DFT results

Compound & Symmetry & Method & Elastic shear modulus [GPa] & Modulus of elasticity in tension [GPa] & Lateral contraction ratio ν & Crystal density [g/cm^3] & K [GPa] & Universal anisotropy index (5G_V/G$_R$ + K$_V$/K$_R$ − 6) \\
\hline
Ca$_2$Ga$_2$Sn$_2$O$_9$ & Pbcn, No. 60 & r²SCAN & 59.4 & 154 & 0.30 & 5.26 & 126 & 0.47 \\